Computed values

formula; symmetry; case; theory; summed spin population Σρ(Nb) [electrons]; summed spin population Σρ(O) [electrons]; summed spin population Σρ(Si) [electrons]
α-quartz SiO2; P3221; Nb dopant on a Si site, q = 0, S = 1/2, approximately C2 symmetry; PBEsol on HSE06 geometries; 0.72; 0.27; 0.01